DFT results

Task: estimate the r2SCAN result for Mg2N2Zn in C2/m, no. 12.
Answer: second-order elastic constant C11 146 GPa, second-order elastic constant C12 85.4 GPa, second-order elastic constant C13 21.0 GPa, second-order elastic constant C22 193 GPa, second-order elastic constant C23 108 GPa and second-order elastic constant C33 206 GPa

Task: estimate the r2SCAN+rVV10 result for C12H15BrN2O2 in P21/m, no. 11.
Answer: second-order elastic constant C11 20.4 GPa, second-order elastic constant C12 5.6 GPa, second-order elastic constant C13 13.8 GPa, second-order elastic constant C22 24.4 GPa, second-order elastic constant C23 2.9 GPa and second-order elastic constant C33 34.2 GPa